crystal; space group; case; functional; remark; result
Li3SeO4F; P-43m; -; PBEsol; -; calculated bandgap 3.92 eV
V3C2N; #71; under biaxial strain of +0.5% in the (001) plane; MS-PBEl; -; electronic DOS in a window of about ±0.2 eV centered on the Fermi energy 0.612 states/eV per atom
TiZrSr2N4; #99; -; HSE06; -; calculated lowest direct bandgap 2.031 eV
Al2Ru; #139; uniaxial [001] strain of +1.5%; HISS; -; "total energy per atom referenced to zero strain 2.181 meV atom⁻¹; tension-positive uniaxial stress 3.468 GPa"
Sc2Se3; #167; -; r2SCAN; -; elastic Debye temperature θD 313.3 K
Zr3HfGe4Sb4; #107; -; PET-OMAD-S (machine-learned potential); -; bulk modulus K 101 GPa
SnRb2F2Cl4; #12; -; PET-MAD-S 1.6 (machine-learned potential); -; volume 26.6 Å3/atom
hexagonal TaB2; -; uniaxial [11-20] strain of -1%; PBEsol; -; "electronic DOS in a window of about ±0.2 eV centered on the Fermi energy 0.337 states/eV per atom; Fermi velocity averaged over the Fermi surface 8.834 10⁵ m/s; total energy per atom referenced to zero strain 1.517 meV atom⁻¹; tension-positive uniaxial stress -5.561 GPa"
Ca2MgPd2; Immm; +2.4% biaxial strain in the (001) plane, other dimensions held; PBEsol; without LO-TO splitting; maximum zone-center phonon frequency (no LO-TO splitting) 255 cm^-1
In4Sr2BaO9; #155; -; PBEsol; -; "Voigt–Reuss–Hill shear modulus 39.96 GPa; VRH-averaged elastic modulus E 108.1 GPa; elastic constant C11 200.8 GPa; elastic constant C12 98.17 GPa; elastic constant C13 66.66 GPa; elastic constant C33 234.1 GPa"
CuBSe2; #122; in the unit cell of CuBS2; PBEsol; -; calculated lowest direct bandgap 0.935 eV
GaBiO3; #8; pressurized to 12 GPa; r2SCAN+D3(BJ)-ATM; doubtful: the cell may not be fully relaxed; calculated lowest direct bandgap 3.147 eV